Calculated properties

A Zn atom (bonded to 4 O at 1.89 to 2.40 Å) in low-density a-InGaZnO4 (ρ = 5.53 g/cm³) (non-defective cell, melt-quench realization 8) was studied in r²SCAN (remark: such values missed their lab check; a learned potential made the glass), where its quadrupole coupling C_Q of ⁶⁷Zn equals 41.1 MHz and its field-gradient asymmetry η equals 0.38.